DFT results

According to the Bethe-Salpeter equation (on r²SCAN's bands), rhombohedral Hg₃S₃O₄ (space group R3m) has a binding energy of the lowest singlet exciton by the Bethe-Salpeter equation of 0.720 eV, a height of the first bright exciton above the lowest singlet of 0.000 meV, a total oscillator strength of the first bright exciton of 0.14 per nm³, a best-polarised oscillator strength of the first bright exciton of 0.2 per nm³ and a height of the lowest singlet exciton above the lowest triplet of 44.3 meV. According to the Bethe-Salpeter equation (on r²SCAN's bands), triclinic HgMgPO₄ (space group P-1) has a binding energy of the lowest singlet exciton by the Bethe-Salpeter equation of 1.112 eV, a height of the first bright exciton above the lowest singlet of 0.000 meV, a separation of the lowest singlet from the first that isn't dark of 0.000 meV, a total oscillator strength of the first bright exciton of 3.09 per nm³, a best-polarised oscillator strength of the first bright exciton of 9.3 per nm³ and a height of the lowest singlet exciton above the lowest triplet of 573.5 meV. At the the Bethe-Salpeter equation (on r²SCAN's bands) level, tetragonal CdK₂Ge₂F₁₂ (space group P-4) (gap: G0W0) shows a binding energy of the lowest singlet exciton by the Bethe-Salpeter equation of 2.276 eV, a height of the first bright exciton above the lowest singlet of 282 meV, a separation of the lowest singlet from the first that isn't dark of 0.000 meV, a total oscillator strength of the first bright exciton of 0.12 per nm³, a best-polarised oscillator strength of the first bright exciton of 0.2 per nm³ and a height of the lowest singlet exciton above the lowest triplet of 518.5 meV. At the the Bethe-Salpeter equation (on r²SCAN's bands) level, orthorhombic SbOF₃ (space group Cmc2₁) shows a binding energy of the lowest singlet exciton by the Bethe-Salpeter equation of 1.220 eV, a height of the first bright exciton above the lowest singlet of 243 meV, a total oscillator strength of the first bright exciton of 0.18 per nm³, a best-polarised oscillator strength of the first bright exciton of 0.5 per nm³ and a height of the lowest singlet exciton above the lowest triplet of 265.3 meV. At the the Bethe-Salpeter equation (on r²SCAN's bands) level, β-SnF2 (space group P212121) shows a binding energy of the lowest singlet exciton by the Bethe-Salpeter equation of 0.835 eV, a height of the first bright exciton above the lowest singlet of 16 meV, a separation of the lowest singlet from the first that isn't dark of 16 meV, a total oscillator strength of the first bright exciton of 6.44 per nm³, a best-polarised oscillator strength of the first bright exciton of 19.3 per nm³ and a height of the lowest singlet exciton above the lowest triplet of 873.4 meV. According to the Bethe-Salpeter equation (on r²SCAN's bands), tetragonal CsBrF (space group I4/mmm) has a binding energy of the lowest singlet exciton by the Bethe-Salpeter equation of 2.579 eV and a height of the lowest singlet exciton above the lowest triplet of 673.9 meV. According to the Bethe-Salpeter equation (on r²SCAN's bands), CsMgHF2 (space group P4/mmm) has a binding energy of the lowest singlet exciton by the Bethe-Salpeter equation of 1.313 eV, a height of the first bright exciton above the lowest singlet of 0.000 meV, a separation of the lowest singlet from the first that isn't dark of 0.000 meV, a total oscillator strength of the first bright exciton of 3.77 per nm³, a best-polarised oscillator strength of the first bright exciton of 11.3 per nm³ and a height of the lowest singlet exciton above the lowest triplet of 1117.0 meV. According to the Bethe-Salpeter equation (on r²SCAN's bands), orthorhombic GeBrF (space group Pnma) has a binding energy of the lowest singlet exciton by the Bethe-Salpeter equation of 0.818 eV, a height of the first bright exciton above the lowest singlet of 4 meV, a total oscillator strength of the first bright exciton of 12.51 per nm³, a best-polarised oscillator strength of the first bright exciton of 37.5 per nm³ and a height of the lowest singlet exciton above the lowest triplet of 404.3 meV. At the the Bethe-Salpeter equation (on r²SCAN's bands) level, orthorhombic YRbBr₄ (space group Cmc2₁) shows a binding energy of the lowest singlet exciton by the Bethe-Salpeter equation of 1.343 eV, a height of the first bright exciton above the lowest singlet of 382 meV, a total oscillator strength of the first bright exciton of 0.15 per nm³, a best-polarised oscillator strength of the first bright exciton of 0.5 per nm³ and a height of the lowest singlet exciton above the lowest triplet of 75.5 meV. According to the Bethe-Salpeter equation (on r²SCAN's bands), ScAlN2 (space group P3m1) has a binding energy of the lowest singlet exciton by the Bethe-Salpeter equation of 0.410 eV, a height of the first bright exciton above the lowest singlet of 0.000 meV, a separation of the lowest singlet from the first that isn't dark of 0.000 meV, a total oscillator strength of the first bright exciton of 2.76 per nm³, a best-polarised oscillator strength of the first bright exciton of 4.1 per nm³ and a height of the lowest singlet exciton above the lowest triplet of 50.9 meV. According to the Bethe-Salpeter equation (on r²SCAN's bands), ilmenite-type zinc metatitanate (gap: G0W0) has a binding energy of the lowest singlet exciton by the Bethe-Salpeter equation of 0.546 eV, a height of the first bright exciton above the lowest singlet of 31 meV, a separation of the lowest singlet from the first that isn't dark of 31 meV, a total oscillator strength of the first bright exciton of 0.20 per nm³, a best-polarised oscillator strength of the first bright exciton of 0.3 per nm³ and a height of the lowest singlet exciton above the lowest triplet of 112.2 meV. At the the Bethe-Salpeter equation (on r²SCAN's bands) level, monoclinic CsAsSe₂ (space group C2/m) shows a binding energy of the lowest singlet exciton by the Bethe-Salpeter equation of 1.599 eV, a height of the first bright exciton above the lowest singlet of 763 meV, a total oscillator strength of the first bright exciton of 0.47 per nm³, a best-polarised oscillator strength of the first bright exciton of 1.4 per nm³ and a height of the lowest singlet exciton above the lowest triplet of 441.7 meV. According to the Bethe-Salpeter equation (on r²SCAN's bands), triclinic NiPbF₈ (space group P-1) has a binding energy of the lowest singlet exciton by the Bethe-Salpeter equation of 2.855 eV, a height of the first bright exciton above the lowest singlet of 1906 meV, a total oscillator strength of the first bright exciton of 0.27 per nm³, a best-polarised oscillator strength of the first bright exciton of 0.8 per nm³ and a height of the lowest singlet exciton above the lowest triplet of 604.8 meV. According to the Bethe-Salpeter equation (on r²SCAN's bands), tetragonal ZnKCs₂H₅ (space group I4/mcm) has a binding energy of the lowest singlet exciton by the Bethe-Salpeter equation of 0.606 eV, a height of the first bright exciton above the lowest singlet of 0.000 meV, a total oscillator strength of the first bright exciton of 0.27 per nm³ and a best-polarised oscillator strength of the first bright exciton of 0.8 per nm³. At the the Bethe-Salpeter equation (on r²SCAN's bands) level, Cu2ZrCl6 (space group P-3) shows a binding energy of the lowest singlet exciton by the Bethe-Salpeter equation of 0.815 eV, a height of the first bright exciton above the lowest singlet of 0.000 meV, a total oscillator strength of the first bright exciton of 0.88 per nm³ and a height of the lowest singlet exciton above the lowest triplet of 39.2 meV. At the the Bethe-Salpeter equation (on r²SCAN's bands) level, GeO2 (space group I-4m2) (gap: G0W0) shows a binding energy of the lowest singlet exciton by the Bethe-Salpeter equation of 1.133 eV, a height of the first bright exciton above the lowest singlet of 200 meV, a total oscillator strength of the first bright exciton of 0.20 per nm³, a best-polarised oscillator strength of the first bright exciton of 0.6 per nm³ and a height of the lowest singlet exciton above the lowest triplet of 320.1 meV.